Computed values

Within WC, Bi substituting for Mg in geikielite (MgTiO3) (R-3) (1 in 8) (remark: doubtful: it includes the strain energy of another functional's geometry) is found to have a substitutional energy of 6.02 eV.